- Ca3WO6 (P21/c), W on Ca's site, site 2a at 0 0 0, in the growth that favours it most: r2SCAN with HSE06 band edges formation energy with Fermi level at valence band top (charge -2) 11.49 eV
- 14H-carborundum (P3m1, No. 156): r²SCAN (remark: signs depend on the cell's orientation) Pockels coefficient (r33) -0.34 pm/V, Pockels coefficient (r13) 0.30 pm/V, Pockels coefficient (r51) 0.29 pm/V
- thallium bismuth sulfide (01-12) [R-3m]/zinc sulfide (10-10) [P63mc] [4H polytype] heterojunction: r2SCAN+rVV10 with HSE06 band edges (remark: this method missed its lab check) conduction offset (film less substrate) -2.11 eV
- P4/nmm BaHI(001) on Pbca ZnAs(100): r2SCAN+rVV10 with HSE06 band edges valence offset (film less substrate) -1.00 eV, conduction offset (film less substrate) 1.58 eV
- niobium phosphide (001) [I41md]/germanium monosulfide (001) [Pnma]: r2SCAN+rVV10 interface dipole 0.06 eV
- MnCo3Zn (Cmcm, No. 63): r2SCAN + SOC orbital moments (spins along a, Mn) 0.016 μB, orbital moments (spins along c, Mn) 0.016 μB
- palladous nitrate (P21/c, No. 14), Gd_Pd: r2SCAN+rVV10 with HSE06 band edges (remark: 4f levels left out) transition level above valence band (+1/0) 1.92 eV, transition level below conduction band (+1/0) 1.62 eV, transition level above valence band (0/-1) 2.48 eV, transition level below conduction band (0/-1) 1.06 eV
- Mg2Pt2Sn (Immm, No. 71): r²SCAN field gradient Vzz (Pt) -21.9 ×10²¹ V/m², field gradient's asymmetry (Pt) 0.96